Computed values

ReIr (P-6m2), face: (0 0 1), rich: Ir by DFT-r2SCAN -> surface energy of the most stable (001) termination in the Ir-rich limit 2.05 J m⁻², WF of the (001) termination with the lowest surface energy at the Ir-rich chemical potential limit 5.04 eV